DFT results

## Mn(BF₄)F₂ (P-1, No. 2)
r²SCAN+U+rVV10 results
remark: the magnetic order is undecided
magnetic moment: 0.50 Bohr magnetons per atom

## Rb₂Fe₄Se₃S₃ (Pm, No. 6)
HSE results
magnetic moment: 0.00 Bohr magnetons per atom

## Ta₃Cr₃BP₂ (P-62m, No. 189)
r²SCAN results
magnetic moment: 0.00 Bohr magnetons per atom

## Rb₂O (Fd-3m, No. 227)
r²SCAN+rVV10 results
magnetic moment: 0.00 Bohr magnetons per atom

## ordered W₀.₅Mo₀.₅Cl₃ (F222, No. 22)
r²SCAN+U+rVV10 results
magnetic moment: 0.00 Bohr magnetons per atom

## Ni₄MnO₅ (R-3m, No. 166)
HSE results
magnetic moment: 0.00 Bohr magnetons per atom

## Rb₂Eu₂Po₂O (I4/mmm, No. 139)
r²SCAN+rVV10 results
remark: the magnetic order is undecided
magnetic moment: 2.00 Bohr magnetons per atom

## Fe₇RhH (Pmm2, No. 25)
r²SCAN results
magnetic moment: 2.22 Bohr magnetons per atom

## Ti4Cu5B6 (Cmmm)
GGA-PBE results
magnetic moment: 0.00 Bohr magnetons per atom

## NiV₂Br₆ (P-31m, No. 162)
r²SCAN results
remark: the magnetic order is undecided
magnetic moment: 0.44 Bohr magnetons per atom

## ordered GaSe₀.₅S₀.₅ (P6₃mc, No. 186)
r²SCAN+rVV10 results
magnetic moment: 0.00 Bohr magnetons per atom

## ferroelectric KH₂PO₄
HSE results
magnetic moment: 0.00 Bohr magnetons per atom

## Ca2GaSe (Cmcm)
r²SCAN results
magnetic moment: 0.00 Bohr magnetons per atom

## demicheleite-(I) (BiSI)
r²SCAN+rVV10 results
magnetic moment: 0.00 Bohr magnetons per atom

## PoO₂ (Fm-3m, No. 225)
r²SCANh results
magnetic moment: 0.00 Bohr magnetons per atom

## ErGa₂ (P6/mmm, No. 191)
GGA-PBE results
remark: 4f moments left out
magnetic moment: 0.00 Bohr magnetons per atom

## LaNi5As3 (Cmcm)
r²SCAN results
magnetic moment: 0.00 Bohr magnetons per atom

## RbCrF₄ (C2/c, No. 15)
r²SCAN+U results
magnetic moment: 0.00 Bohr magnetons per atom

## CoCl2 (P21/c)
GGA-PBE results
magnetic moment: 0.00 Bohr magnetons per atom

## Li11MoTc9O40 (Amm2)
r²SCAN results
magnetic moment: 0.00 Bohr magnetons per atom

## CrTi₂VO₈ (C2, No. 5)
r²SCAN results
magnetic moment: 0.00 Bohr magnetons per atom

## Co₂OBr₂ (I-4m2, No. 119)
r²SCAN results
magnetic moment: 0.00 Bohr magnetons per atom

## BaVS3 (P21/c)
r²SCAN results
magnetic moment: 0.20 Bohr magnetons per atom

## Mn₃GaN (Pm-3m, No. 221)
r²SCAN results
magnetic moment: 0.69 Bohr magnetons per atom

## Li4SiO4 (Cmcm)
GGA-PBE results
magnetic moment: 0.00 Bohr magnetons per atom

## GdIr₆B₃ (P-6, No. 174)
r²SCAN results
magnetic moment: 0.71 Bohr magnetons per atom

## V₂GaSn₂ (Cmce, No. 64)
GGA-PBE results
magnetic moment: 0.00 Bohr magnetons per atom

## Li₅MnN₄ (Pmmn, No. 59)
r²SCAN results
magnetic moment: 0.00 Bohr magnetons per atom

## EuCoGa₅ (P4/mmm, No. 123)
r²SCAN results
magnetic moment: 0.00 Bohr magnetons per atom

## Pr₅C₂Cl₉ (P-1, No. 2)
r²SCAN+rVV10 results
remark: 4f moments left out
magnetic moment: 0.00 Bohr magnetons per atom

## C₄N₅S₃Cl₃ (P2₁/m, No. 11)
r²SCAN+D4 results
magnetic moment: 0.00 Bohr magnetons per atom

## CuFeTeS (I2₁2₁2₁, No. 24)
r²SCAN results
magnetic moment: 0.00 Bohr magnetons per atom